Computed values

Task: estimate the GGA-PBEsol result for the K2Cd3SnP4 (010) surface (space group Cm, monoclinic) (4.3 Å thick).
Answer: electron affinity 2.45 eV

Task: estimate the LDA result for the (100) surface of SrAgTeF (space group P4/nmm) (10.7 Å film).
Answer: electron affinity 2.61 eV

Q: What does HISS give for a sheet of CeH2P2O6?
A: The electron affinity is 4.18 eV.

Task: estimate the HSE result for the CaGeO3 (11-20) surface (space group R-3, rhombohedral) (10.3 Å thick).
Answer: electron affinity 2.43 eV

Task: estimate the r²SCAN result for the ZrGe2O6 (11-20) surface (space group P-31m, trigonal) (9.8 Å thick).
Answer: electron affinity 3.63 eV

Q: What does BEEF-vdW give for the (010) surface of Sc2Te3 (space group Immm) (17.3 Å film)?
A: The electron affinity is 4.68 eV.

Task: estimate the GGA-PBEsol result for a neutral Se vacancy (V_{Se}) (next to 2 Ge and 1 Sn) in a sheet of Ge6SnSe8 (simulation box of 30 atoms).
Answer: electron affinity 4.49 eV

Q: What does AM05 give for the SnGeSeTe (010) surface (space group R3m, rhombohedral) (10.4 Å thick)?
A: The electron affinity is 3.96 eV.

Task: estimate the HSE result for a neutral I vacancy (site 1 of 2) in a sheet of ZrI2 (36-atom cell).
Answer: electron affinity 3.50 eV

Task: estimate the LDA result for the (010) surface of SrCaO4 (space group C2/m) (9.5 Å film).
Answer: electron affinity 1.98 eV

Task: estimate the r²SCAN result for the (100) surface of GeSi3 (space group P-4m2) (9.7 Å film, hydrogen-capped).
Answer: electron affinity 3.50 eV

Q: What does PBE0@PBE give for the zinc-blende AlAs (110) surface (10.0 Å thick)?
A: The electron affinity is 4.01 eV.
As measured, AlAs (F-43m) has an electron affinity of 3.5 eV (300 K).

Q: What does N12-SX give for the (100) surface of Cs2MgSnTe4 (space group I-42m) (13.6 Å film)?
A: The electron affinity is 3.39 eV.

Q: What does r²SCAN give for the BaMgO2 (001) surface (space group Pnma, orthorhombic) (18.0 Å thick)?
A: The electron affinity is 1.56 eV.

Q: What does BEEF-vdW give for the (110) surface of SrPtO3 (space group Cmcm) (12.2 Å film)?
A: The electron affinity is 4.47 eV.

Q: What does HSEsol give for a sheet of MoReS4 (space group Pm, monoclinic) (thickness of 2 layers) (remark: doubtful)?
A: The electron affinity is 4.39 eV.